Computed values

Compound & Symmetry & Functional & Result \\
\hline
Cl$_{7}$OSc$_{3}$ & #156 & hybrid DFT (HSE06) & computed bandgap 4.96 eV \\
Cu4OF6 & P42/nmc & r²SCAN+U & E$_{f}$ -1.65 eV/atom \\
BaGaLiO$_{3}$ & #63 & r²SCAN+SOC & spin splitting ΔE$_{VB}$ 0.00 meV; valence-band spin-splitting coefficient α 0.00 eV Å; conduction-band spin splitting Δ$_{c}$ 0.00 meV; spin-splitting coefficient α$_{CB}$ 0.00 eV Å \\
Au$_{2}$IrSr$_{6}$ & #58 & DFT (r2SCAN) & Sr 4d partial density of states at the Fermi level per eV per Sr atom 0.47; Ir 5d partial density of states at the Fermi level per eV per Ir atom 0.12; Au 5d partial density of states at the Fermi level per eV per Au atom 0.017 \\
Be$_{4}$FH$_{7}$ & #31 & DFT (r2SCAN) & E$_{f}$ -0.46 eV/atom \\
C$_{13}$H$_{9}$CdN$_{5}$S$_{5}$ & #2 & r²SCAN+rVV10 & effective electron mass at 5° to the [10$\bar{1}$] direction 23 m_e \\
TmNiIn & P-62m & DFT (r2SCAN) & average QTAIM charge of Tm 1.50 e; average QTAIM charge of Ni -1.12 e; average QTAIM charge of In -0.38 e \\
Al$_{3}$FePd$_{2}$Ti$_{3}$ & #189 & DFT (r2SCAN) & occupation n_3p per Al atom 2.5; Al 3p-band center vs. E$_{F}$ (occupied states) -3.30 eV \\
Ga$_{2}$Ni$_{2}$Sr & #129 & DFT (r2SCAN) & imaginary dielectric function ε$_{2}$ (interband only) at 3 eV 7.3; imaginary dielectric function ε$_{2}$ (interband only) at 5 eV 4.3 \\
Ge$_{5}$Pt$_{3}$Sr$_{2}$ & #72 & DFT (r2SCAN) & R at λ = 450 nm 47 %; R at λ = 550 nm 51 %; R at λ = 633 nm 55 %; R at λ = 650 nm 55 % \\
IrPTe & Pca21 & DFT (r2SCAN) & electron effective mass 0.66 m_e \\
Te$_{6}$Zr$_{5}$ & #164 & r²SCAN+rVV10 & average QTAIM charge of Zr 1.38 e; average QTAIM charge of Te -1.15 e \\